(101)-oriented alpha-cristobalite SiO2 with 4.9 Q3 Si-OH surface sites per nm², band of the Hf-O stretch of O bonded to C and Hf (2 modes per cell) at the reacting site after the step O-H* + Hf(OMe)4 → O-Hf(OMe)3* + MeOH, simulation cell of 1.6 nm²; r2SCAN+rVV10 (remark: the product may have lower forms; less sure, as it couples to atoms that were held); participation of the named motion in the band 76 %
dissociation of adsorbed CH3CH2I into adsorbed CH2CH2I and H on C6H6-precovered Mo(110) (1.7 C6H6 per nm²), A = 1.75 nm²; RPBE//rev-vdW-DF2 (remark: the saddle is mainly another motion than the bond's breaking; a reactant or product has no intact minimum; further bonds break past the saddle); transition-state energy relative to the adsorbed reactant 0.14 eV
HfO2 in Pca21, Sr on Hf's site next to Sr on Hf's site, charge -1, spin 1/2, about C1 symmetry, nucleus: O with 1 O at 2.06 Å and 4 Hf at 2.14 to 2.29 Å, 2.06 Å from the atom with the most spin; r2SCAN on HSE06 geometries (remark: the electron may be partly the host's own; in a test radical the isotropic part was over 25% off the all-electron value); a_iso(¹⁷O) -96.4 MHz; anisotropic part b of the ¹⁷O hyperfine interaction (A∥ = a_iso + 2b) -56.7 MHz
bare InP(110), etch step *PH2 + *PH → *P + PH3(g) (PH3 forming from PH2 and a neighbouring PH; once the site has reacted with 3 HF), 1.47 nm² cell; ωB97M-V//r2SCAN+rVV10 (remark: not checked against measurements; a higher saddle may lie on the way; the initial surface may have a lower form; the reference surface relaxed to a lower form; the saddle covers only a later part of the step; the saddle covers only part of the step); energy barrier of the back reaction from the adsorbed products 0.67 eV
one H2 molecule on free-standing monolayer 1H-MoS2 with a vacancy of one Mo and three of its S neighbours (cut from the upper face); RPBE-D3(0) on r2SCAN+rVV10 geometries (remark: r2SCAN+rVV10 missed its lab check on the few such cases measured; the defect has reconstructed, with an atom moved to another site; one such state, which may not be the lowest); ΔE_chem vs free gas 0.234 eV
AB-type thermal ALD of Rh on Rh(100) (A = Rh(EtCp)(chd), B = CH3OH), doses: 10 Pa for 2 s then 100 Pa for 10 s, with 5 s purges, chd: 1,3-cyclohexadiene; a mean-field microkinetic model on rev-vdW-DF2 (worse than guessing on published processes) (remark: this model missed its lab check; the model has no sink for the precursor's carbon, so any that stays limits growth; no growth of Rh, with solid C favoured; that may be false, as this functional puts deposition too far uphill); net per-cycle Rh growth at 100 °C 0.00 atoms/nm²; net per-cycle Rh growth at 200 °C 0.00 atoms/nm²; net per-cycle Rh growth at 300 °C 0.00 atoms/nm²; net per-cycle Rh growth at 400 °C 0.00 atoms/nm²
reactant complex of the gas-phase ligand exchange WH2Cp2 + BCl3 → WHCp2Cl + BHCl2, spin multiplicity 1; PBE0-D3(BJ)//ωB97X-D3(BJ) (remark: not checked against measurements); H(298 K) − ΣH(free reactants, 298 K) -44.1 kJ mol⁻¹
hexagonal silicon carbide in No. 186, substitutional W on the Si site at the Si-core 30° Shockley partial in the basal plane, 4H polytype, Burgers vector 1/3⟨1-100⟩, line along ⟨11-20⟩, glide plane (0001), core structure: glide set, with its core atoms paired along the line, one defect per 12.3 Å of line; DFT-r2SCAN (remark: this method missed its lab check in Si); defect–dislocation binding energy for q = +1, positive for attraction 0.87 eV; defect–dislocation binding energy for q = +2, positive for attraction 0.61 eV; defect–dislocation binding energy for q = 0, positive for attraction 0.79 eV
Ir diffusion in bulk hcp Ru; DFT-PBEsol (remark: the same calculation in r2SCAN missed its lab check); energy of substitutional Ir relative to the lowest-energy Ir configuration there 0.00 eV; energy of the Ir_Ru–v_Ru pair above the most favourable Ir configuration there 3.01 eV
Zr_B in free-standing monolayer h-BN; rev-vdW-DF2 (remark: the conduction band edge is a weakly bound state; such values missed their lab check); donor level (0/1+) below E_c 2.90 eV
hydroxylated hexagonal La2O3(0001), with 10.0 OH per nm², C atom (in C4H10AlO; bonded to 3 H and Al) of the adsorbed product of the step O-H* + AlMe2(OiPr) → O-AlMe(OiPr)* + CH4, coverage 0.83 per nm²; r2SCAN on r2SCAN+rVV10 geometries (remark: one of several forms of this termination; the surface is metastable, as it has a lower form; the product may have lower forms; a little less sure, as it converged slowly); QTAIM charge of C in the presence of the core hole, including the hole's charge -1.34 e; adsorbate Bader electron gain in the core-hole state (overstates charge transfer) 0.12
H-capped Si0.5Ge0.5(100)-(2×1) surface (one H per dimer atom) to which 3.3 O per nm² have been added, recoil ejection of O from the surface, single trajectory, O bonded to 2 Si atoms of the slab and 1.36 Å lower than the highest atom, given 12.35 eV of kinetic energy along the outward normal, 1.22 nm² supercell, T = 0 K; r2SCAN molecular dynamics; maximum restoring force on the O atom 5.99 eV/Å; vertical distance risen by O at the point of strongest force 0.89 Å; emission angle with respect to the normal at the moment the oxygen escapes the surface 55 °; kinetic energy of the outgoing oxygen atom transverse to the surface normal as it comes free 0.96 eV; kinetic energy of the substrate when O clears the surface 1.64 eV; maximum atomic displacement in the slab as the O atom clears the surface 1.00 Å
diamond-cubic germanium in No. 227, Pt_Ge center, at the measured lattice, charge +1, spin 1/2, about C3v symmetry, nucleus: Ge with 4 Ge at 2.45 to 2.46 Å, 6.21 Å from the atom with the most spin, mean of 3 alike; DFT-HSE06 (remark: sensitive to the k-mesh); Voronoi atomic spin population ρ 0.018 electrons; s-projected spin magnetization within the atom's PAW sphere 0.003 electrons; spin-up minus spin-down p occupation in the atom's PAW sphere 0.008 electrons
wurtzite-phase Zn0.67Mg0.33O(0001) layer between two rhodium (111) contacts held at the same potential, 8-cation-plane film with zigzag chains of the minority cation, fcc Rh strained to the film lattice, abrupt single-domain model, at the interface P points to; r2SCAN+rVV10 (remark: not checked against measurements); areal density of contacts between zinc in the film and rhodium in the electrode 15.9 per nm²; shortest Zn(film)–Rh(electrode) distance 2.55 Å; mean separation of film Zn and electrode Rh atoms in contact across the interface 2.74 Å; areal density of contacts between magnesium in the film and rhodium in the electrode 9.8 per nm²; shortest Mg(film)–Rh(electrode) distance 2.73 Å; mean separation of film Mg and electrode Rh atoms in contact across the interface 3.03 Å
reaction Cu(P(CH3)3)(acac)* → Cu(acac)* + P(CH3)3* on Al-terminated θ-CuAl2(001) precovered with 16.4 H per nm², 1.83 nm² cell, acac: acetylacetonate; optB88-vdW//rev-vdW-DF2 (remark: the same calculation in rev-vdW-DF2 missed its lab check on clean surfaces' barriers; the saddle has no imaginary mode on a rigid slab; the surface itself rearranges; the layer rearranges into a higher form than its reference, and a lower one may exist; may include a further rebuilding of the surface); E_TS − E(gas-phase reactant) -1.32 eV
single Ir adatom at a B-type step on Ir(111) with Sn in every other edge site; transition-state theory on PBEsol with r2SCAN+rVV10's prefactor (remark: the same calculation in r2SCAN+rVV10 missed its lab check on barriers; the adatom is metastable, as it's lower once it enters or rearranges the surface; the added element's arrangement is assumed); single-path rate of terrace migration by hopping at 25 °C 5.6e+06 s⁻¹; single-path rate of terrace migration by hopping at 100 °C 7.4e+07 s⁻¹; single-path rate of terrace migration by hopping at 250 °C 1.4e+09 s⁻¹; single-path rate of terrace migration by hopping at 400 °C 7.2e+09 s⁻¹